Simulation summary

| Formula | Symmetry | System | Method | Remark | Result |
|---|---|---|---|---|---|
| Ta3WSeTe7 | Cm | - | r2SCAN+rVV10 | - | lattice constant c 27.89 Å; density 8.918 g/cm³; mean distance to the nearest neighbour 2.751 Å; mean distance from Se to its 3 nearest neighbours 2.600 Å |
| KLaTi2O6 | P4/mmm | N_O defect (site 2 of 3), N doping level: 8.33% | r²SCAN | - | net spin moment of the cell 1 μB; largest spin moment on one atom 0.540 μB |
| Y2RhSn (100) | P21/m | d_slab = 11.6 Å | PBEsol | - | density of states within about 0.2 eV of the Fermi level 0.739 states/eV per atom |
| Ir3In7 | Im-3m | Cu substituting for Ir, 1 in 12 | BEEF-vdW | doubtful: the k-mesh, or the interpolation on it, may be too coarse | substitution energy -0.03 eV |